Computed values

1. 4H-SiC in P6_3mc, Sc–B complex (Sc_Si–B_C), 4H polytype, charge -1, spin 1/2, on the hexagonal site of C and the quasi-cubic site of Si, about Cs symmetry, nucleus: Si with 4 C at 1.86 to 1.89 Å, 4.52 Å from the atom with the most spin, mean of 2 alike: PBEsol on HSE06 geometries spin density integrated over the atom's Voronoi cell 0.012 electrons
2. monoclinic HfO2 in P21/c, Si on Hf's site next to Si on Hf's site, charge +1, spin 1/2, about C1 symmetry, nucleus: Hf with 7 O at 2.01 to 2.27 Å, 2.27 Å from the atom with the most spin: DFT-HSE06 spin density integrated over the atom's Voronoi cell -0.014 electrons, atomic s spin population ρ_s (PAW sphere) -0.001 electrons, l = 1 component of the spin population in the atom's PAW sphere -0.001 electrons, d contribution to the site's PAW-sphere spin magnetisation -0.013 electrons